Computed values

According to DFT (LDA), a neutral Sb monovacancy in NiSb2O4 (space group P4_2/mbc, No. 135) (28-atom cell) (remark: not the ground state) has a total spin moment per cell of 5.01 Bohr magnetons and a maximum atom-resolved spin moment of 0.997 Bohr magnetons. At the hybrid DFT (HSE06) level, GaIn2P2Sb(11-20) (space group P3m1, No. 156) (6.4 Å film) shows a calculated lowest direct band-gap energy E_dir of 1.071 eV. According to DFT-PBE, a neutral Co monovacancy in NiCoFe2B4 (space group Pm, No. 6) (32-atom cell) has an average outward displacement of the defect's nearest neighbors of 0.013 angstrom and a displacement d_max of the most displaced host atom of 0.074 angstrom. According to DFT-PBEsol, Na3As-type Na3P(0001) (8.8 Å film) has an E_vac − E_VBM of 2.67 eV.